Q: What does DD-RSH-CAM give for the point defect Y_In in GaInZnO₄ (R3m, rhombohedral) (remark: this charge state isn't settled)?
A: The Y–O nearest-neighbour bond length for charge +2 is 2.15 Å and the off-centre displacement of the Y atom at charge +2 is 0.38 Å.